Task: estimate the SevenNet-l3i5 (machine-learned potential) result for SnSi5C6 (Cm) (+1.5% uniaxial strain along [001]).
Answer: strain-induced change in total energy 3.127 meV/atom and uniaxial tensile stress (negative in compression) 5.875 GPa

Q: What does GFN1-xTB (tight binding) give for NiCoSi4 (R-3m) (+1.5% uniaxial strain along [11-20])?
A: The strain-induced change in total energy is 0.957 meV/atom and the uniaxial tensile stress (negative in compression) is 1.414 GPa.